Computed values

A random solid solution of PbS0.244Se0.756 [Fm-3m, no. 225] was studied in r2SCAN+rVV10, where its mixing energy equals 4.1 meV/atom, its interaction parameter equals 0.045 eV per shared site, its density equals 8.07 g/cm³ and its volume above Vegard's law equals 0.0 %. Within r2SCAN, a random solid solution of Zn2V0.5P1.5O7 [C2/m, no. 12] (remark: The cell didn't keep the structure that is given, since its atoms lie 0.31 Å (rms) from their sites, so its values are those of a distorted form) is found to have a mixing energy of -7.3 meV/atom, an interaction parameter of -0.215 eV per shared site, a density of 4.17 g/cm³ and a volume above Vegard's law of 2.8 %.